r2SCAN+rVV10 predicts that an isolated slab with 6 metal-atom layers built from bulk ferroelectric Pca21 ZrO2 in the (100) orientation (2 Gd_Zr (top cation layer) + 1 V_O per 1×2 cell, cell area 51 Å², clean slab, polar axis ∥ [001]) (remark: not checked against measurements; the doped film is only metastable) has a mean effective coordination number of Gd of 4.55, a mean bond length of Gd of 2.225 Å, a mean Bader charge of Gd of 2.08 e, a shortest distance from Gd to Gd of 4.17 Å, a shortest distance from Gd to O vacancy of 2.11 Å and a mean change in the bond vectors far from the dopants of 0.03 Å.

r2SCAN+rVV10 gives a free-standing (100) film of 6 cation layers cut from polar orthorhombic (Pca21) Hf0.5Zr0.5O2 (polar axis c, Hf and Zr in alternate planes, 1×2 cell, bare, doped with 2 Gd for Hf and 1 O vacancy per 51 Å² cell, dopants in the middle layers) (remark: not checked against measurements; the doped film is only metastable) a mean effective coordination number of Gd of 6.0, a mean bond length of Gd of 2.259 Å, a mean Bader charge of Gd of 2.08 e, a shortest distance from Gd to Gd of 3.68 Å, a shortest distance from Gd to O vacancy of 2.06 Å and a mean change in the bond vectors far from the dopants of 0.13 Å.